First-principles data

When Ti3F6Br5Cl [C2, #5] is calculated with PET-MAD-S 1.6+D3(BJ) (machine-learned potential) (remark: doubtful: the cell and its end members may not have kept one structure), the ΔH_mix relative to TiF2Cl2 (Cmmm) and TiF2Br2 (Cmmm) is -0.878 meV per atom.